Crystal & Space group & Case & Method & Remark & Result & experimental value \\
\hline
ZrGeO$_4$ (zirconium germanate) & P4/nbm & In$_\text{Ge}$ center, 1/4 substitution & r2SCAN+D3(BJ)-ATM & - & total spin magnetic moment of the cell 1 μB; largest single-site spin moment (m$_{max}$) 0.107 μB & - \\
sulvanite-type copper tantalum sulfide & P$\bar{4}$3m & - & r²SCAN & - & electron effective mass m* 1.21 m₀ & - \\
Co & - & (0001) film, about 10 Å thick, with Al for the outermost Co & GGA-PBEsol & - & near-Fermi-level density of states (DOS, window half-width ≈ 0.2 eV) 0.884 states/eV per atom; spin polarisation near the Fermi level -47.70 %; largest single-site spin moment (m$_{max}$) 1.691 μB & - \\
TiS2 & P-3m1 & neutral S vacancy, 27-atom cell, S-rich & PET-OMat-S (machine-learned potential) & doubtful: it includes the strain energy of another functional's geometry & defect formation energy 1.46 eV & - \\
NiAs-type PtSn & P63/mmc & (10-10) surface, 3.6 Å film & WC & - & WF 4.51 eV & - \\
rutile vanadium dioxide & P4$_2$/mnm & Al$_\text{V}$ center, 1/8 substitution & r²SCAN & doubtful: it includes the strain energy of another functional's geometry & ΔE$_{sub}$ -0.81 eV & - \\
Ba3 N1 P1 & Pm$\bar{3}$m & - & PET-OMAD-S+D3(BJ) (machine-learned potential) & - & cell volume per atom 29.0 Å^3/atom & - \\
Al1 Pd1 & - & thin film exposing the (001) face, approx. thickness 7 Å, Hf instead of the outermost Al & GGA-PBE & - & near-Fermi-level density of states (DOS, window half-width ≈ 0.2 eV) 0.469 states/eV per atom & - \\
rock-salt MgSe & Fm-3m & (110) surface, 3.9 Å film & HSE06@PBE & - & calculated bandgap 2.61 eV & bulk MgSe (zinc blende, F-43m): band gap 4.05 eV (300 K) \\
HfS$_2$ (hafnium disulfide) & - & two-dimensional (2D) nanosheet & LAK & - & electron affinity (EA) 4.97 eV & - \\
Mg1 S2 Se1 Zn2 & I$\bar{4}$m2 & - & PBE+D3(BJ) & - & calculated bandgap 1.88 eV & - \\
CuSnO2 & - & sheet & PBE+D3 & doubtful & WF 4.53 eV & - \\
ordered Si$_{0.5}$Sn$_{0.125}$Ge$_{0.375}$ & P$\bar{4}$3m & - & r²SCAN & - & highest Γ-point phonon frequency of the simulation cell 407.1 cm^-1; energy relative to the composition-weighted average of SiSn and SiGe in their F$\bar{4}$3m forms 33.11 meV/atom & - \\
Bi2O2S & I4/mmm & (100) surface, 7.6 Å film & GGA-PBEsol & - & electron affinity (EA) 3.35 eV & - \\
ordered W$_{0.5}$Mo$_{0.5}$S$_{0.5}$Se$_{1.5}$ & Cm & two-dimensional (2D) nanosheet, 2-layer & HSE & doubtful & electron affinity (EA) 4.05 eV & - \\
Ba2YTaO6 & Fm-3m & (110) surface, 6.0 Å film & r²SCAN & doubtful: it includes the strain energy of another functional's geometry & surface energy per unit area 1.40 J/m^2 & - \\